DFT results

MnP-type tungsten phosphide (100) [Pnma, #62], 11.4 Å thin film by DFT (PBEsol) => workfunction 4.99 eV